Ca3PtSr [Pm-3m]; DFT (r2SCAN); electron-phonon coupling constant λ 0.155; electronic MFP λ_e (T = 300 K) 16.48 nm
VW [Cmmm]; DFT (PBEsol); electron-phonon coupling constant λ 0.377; electronic MFP λ_e (T = 300 K) 9.251 nm
rock-salt CTa [Fm-3m]; DFT (PBEsol); electron-phonon coupling constant λ 0.768; electronic MFP λ_e (T = 300 K) 4.703 nm; vs expt.: electron–phonon coupling constant = 0.62
N4TiW2Zr [Amm2], in the TiNbW2N4 lattice; DFT (PBEsol) (remark: doubtful); electron-phonon coupling constant λ 0.108; electronic MFP λ_e (T = 300 K) 17.61 nm
HfTaWMo [Cmm2], on the lattice of TiTaWMo; DFT (r2SCAN); electron-phonon coupling constant λ 0.664; electronic MFP λ_e (T = 300 K) 5.780 nm
In2LiPd [Fm-3m]; DFT (r2SCAN); electron-phonon coupling constant λ 0.406; electronic MFP λ_e (T = 300 K) 13.57 nm
NiRhSr [Imma]; DFT (r2SCAN); electron-phonon coupling constant λ 0.259; electronic MFP λ_e (T = 300 K) 7.216 nm
IrAu3 [Pm-3m]; DFT (r2SCAN) (remark: doubtful); electron-phonon coupling constant λ 0.423; electronic MFP λ_e (T = 300 K) 5.998 nm